Simulation summary

## AsGaIn4Sb4 [Imm2]
r2SCAN results
theoretical electronic band gap: 0.00 eV

## PoY [P63/mmc]
PET-MAD-S 1.6 (machine-learned potential) results
frequency of the lowest Γ-point optical mode (negative values denote imaginary frequencies): 75.47 cm-1

## Ni3Au3Ga2 [Pmmm]
PBEsol results
frequency of the lowest Γ-point optical mode (negative values denote imaginary frequencies): 52.81 cm-1

## C4H12Br6O4Ta2 [P-1]
r2SCAN+D3(BJ) results
E_f: -0.88 eV per atom

## NbReTe4 [Pmmn]
rev-vdW-DF2 results
E_f: -0.25 eV per atom

## F3PS [Pnma]
SevenNet-0+D3(BJ) (machine-learned potential) results
remark: doubtful: it relaxed to a cell whose proportions differ from the given one's by over 8%
E_f: -0.88 eV per atom

## K2O7PbTa2 [I4/mmm]
PBEsol results
electron effective mass: 0.45 m_e

## Al2B3Ga2N7 [Imm2]
vdW-DF-C09 results
remark: doubtful: it includes the strain energy of another functional's geometry
E_f: -1.14 eV per atom

## BiInSe3 [R3m]
HSE06+D3 results
theoretical direct gap E_g,dir: 1.379 eV
harmonic average of the effective mass of holes over crystal directions: 0.569 m_e

## As2FeNaO6 [R3]
PBEsol results
remark: not the ground state
harmonic average of the effective mass of holes over crystal directions: 5.819 m_e
maximum local spin moment: 3.918 μB

## CdSe4Sn3 [R-3m]
HSE06 results
theoretical electronic band gap: 0.15 eV

## AsW [Pnma], (001) biaxial strain, ε = +1%
r2SCAN results
lattice parameter a: 6.169 Å
b-axis lattice constant: 3.429 Å
c-axis length: 6.243 Å
crystallographic density D_x: 13.01 g/cm³
avg. NN distance r_NN: 2.557 Å
shortest center-to-vertex distance in the W coordination polyhedron: 2.557 Å

## C4H5N3O5 [P-1], under an applied pressure of 2 GPa
r2SCAN+D3(BJ) results
theoretical direct gap E_g,dir: 2.752 eV

## hafnium(IV) selenide [Pa-3]
optPBE-vdW results
transverse sound velocity v_t of the polycrystalline aggregate: 2.119 km s⁻¹
Debye temperature from elastic constants: 244.1 K

## NaAu3ZrSe2S2 [Cmm2]
TASK results
theoretical direct gap E_g,dir: 1.097 eV

## Ca3TiN3 [Cmcm]
PET-OMat-S (machine-learned potential) results
average volume per atom: 16.8 Å³/atom

## AgCu5 [P-3m1]
PBEsol results
average volume per atom: 12.5 Å³/atom

## triclinic tetrathiafulvalene (C6H4S4), under an applied pressure of 1 GPa
rVV10 results
remark: without LO-TO splitting
top zone-centre optical mode: 3151 cm-1

## AsIrLaPRu [C222]
optB86b-vdW results
DOS within ~0.2 eV of E_F: 0.480 states/eV per atom

## Cl2HY [P63/mmc]
HSE06+D3(BJ) results
electron effective mass: 0.78 m_e

## 1T-titanium(IV) telluride [P-3m1], +1% [11-20] uniaxial strain, lateral dimensions fixed
HSE06+D3(BJ) results
DOS within ~0.2 eV of E_F: 0.307 states/eV per atom
mean Fermi speed: 5.432 10⁵ m/s
E(ε) − E(0): 0.679 meV per atom
uniaxial stress (tension positive): 0.933 GPa

## C10H10Br4 [P21/c], at 6 GPa
MACE-MPA-0+D3(BJ) (machine-learned potential) results
frequency of the lowest Γ-point optical mode (negative values denote imaginary frequencies): 26.64 cm-1

## HfS4V [I-4], alternating spin-up and spin-down (101) planes
PBEsol results
remark: doubtful: the average over energy may be far from the value at the Fermi level itself, and can even change the other way
DOS within ~0.4 eV of E_F: 0.532 states/eV per atom

## Bi2IInS4 [C2/m]
LDA (VWN) results
theoretical electronic band gap: 1.18 eV